r²SCAN run on TiAuZn2 (space group Fm-3m), neutral Au-on-Zn antisite defect (Au(Zn)), 32-atom supercell finished: N(E) within ~0.4 eV of E_F = 0.710 states/eV per atom
HSE06 run on Ba2Bi2S5 (space group C2/m), neutral H in an interstitial position (H(i)), 36-atom supercell finished: computed max. energy gap near E_F = 1.897 eV, computed energy of the lowest unoccupied state relative to the highest occupied state = 0.000 eV
HSE06 run on YRhPdZn (space group F-43m) finished: N(E) within ~0.2 eV of E_F = 0.452 states/eV per atom, average band velocity magnitude at E_F = 4.817 10⁵ m/s
mTASK run on La2Mo2O7 (space group I4_1/amd) finished: N(E) within ~0.4 eV of E_F = 0.200 states/eV per atom, spin polarization near the Fermi level = 100 %, largest atomic spin magnetic moment = 1.946 μB
HSE06 run on WPd4 (0 0 1) surface (space group I4/m), 5.7-Å-thick slab finished: electron work function = 4.55 eV
rMS-RPBEl run on Ti2Si2MoC5 (space group P3m1), Mg substituting for Ti (site 1 of 2), 1 in 8 finished: N(E) within ~0.4 eV of E_F = 0.252 states/eV per atom
PET-OMat-S (machine-learned potential) run on SnSb11 (space group P3m1), neutral Sb interstitial (Sb(i)), 48-site supercell, μ_Sb at the Sb-rich limit finished: defect formation energy = 2.24 eV
r2SCAN+D3(BJ) run on VPt4S3Se7 (space group Cm), sheet, 1 layer (remark: doubtful) finished: EA = 4.88 eV
r²SCAN run on TiRuCoAl (1 1 0) surface (space group F-43m), 8.3-Å-thick slab finished: electron work function = 4.50 eV
HSE06 run on IrBiSe (1 0 0) surface (space group P2_1/c), 12.7-Å-thick slab (remark: doubtful: this k-mesh is coarse for a metal) finished: EA = 4.29 eV
GGA-PBEsol run on Co4Ni3 (0001) surface (space group P6_3/m), 4.0-Å-thick slab finished: N(E) within ~0.2 eV of E_F = 1.139 states/eV per atom, spin polarization near the Fermi level = -75.35 %, largest atomic spin magnetic moment = 1.825 μB
r2SCAN+SOC run on In3Al2N3As2 (space group Cm), neutral missing In atom (v(In)) (site 2 of 3), 30-atom supercell finished: N(E) within ~0.4 eV of E_F = 0.282 states/eV per atom
r²SCAN run on Nb3Si2 (space group P4/mbm), (100) surface, 16.8 Å film finished: electron work function = 4.27 eV
GGA-PBEsol run on Al6N2P3As (space group Cm), Al-site Ga (Ga(Al)) (site 6 of 6), 1/18 substitution finished: substitutional energy = 0.70 eV
PET-OMAD-S (machine-learned potential) run on BaSb2P (space group C2/m) finished: Debye temperature derived from elastic moduli = 184.4 K
GGA-PBEsol run on HfZrCoNi (1 1 0) surface (space group Amm2), 6.3-Å-thick slab finished: electron work function = 4.08 eV